Simulation summary

Crystal, Space group, System, Functional, Remark, Electron band mass [m₀]
TaNbV2O10, "Pm, #6", +2.25% [010]/[100] shear strain, DFT (PBE), doubtful, 1.77